Formula	Functional	Remark	log10 of the bimolecular rate constant in cm³/(molecule·s) at 100 °C (high-pressure limit)	log10 of the bimolecular rate constant in cm³/(molecule·s) at 200 °C (high-pressure limit)	log10 of the bimolecular rate constant in cm³/(molecule·s) at 300 °C (high-pressure limit)	log10 of the bimolecular rate constant in cm³/(molecule·s) at 400 °C (high-pressure limit)
gas-phase reaction between WOF<sub>4</sub> and Si<sub>2</sub>H<sub>6</sub> yielding the addition product W(SiH<sub>3</sub>O)(SiH<sub>3</sub>)F<sub>4</sub>	transition-state theory with Eckart tunneling on PBE0-D3(BJ)//ωB97X-D3(BJ) (ωB97X-V for some structures)	not checked against measurements; may be far slower at low pressure	-36.4	-31.7	-28.6	-26.4
gas-phase ligand-exchange reaction PtF<sub>6</sub> + In(CH<sub>3</sub>)<sub>3</sub> → Pt(CH<sub>3</sub>)F<sub>5</sub> + In(CH<sub>3</sub>)<sub>2</sub>F	transition-state theory with Eckart tunneling on r²SCAN-D4//ωB97X-D3(BJ)	not checked against measurements; in ωB97M-V at 300 °C it's limited by collisions, so only an upper bound; one step's saddle wasn't found in DFT; overstated, as the saddle lies below the reactants; the pair may be trapped as a complex; strong spin-orbit coupling is left out	-9.7	-9.6	-9.6	-9.5